Crystal	Symmetry	Theory	Remark	Largest single-site spin moment (m$_{max}$) [Bohr magnetons]
manganese gallium phosphide (Mn$_{3}$GaP)	Pm$\bar{3}$m	HSE03	not the ground state	3.646
lithium vanadium oxide (LiV$_{8}$O$_{13}$)	P1	PBE+U	-	1.930
trirutile-type Li2MoF6	P42/mnm	RPBE	-	1.691
sodium lithium manganese telluride (NaLiMn$_{2}$Te$_{4}$)	Pm	HSE	-	4.429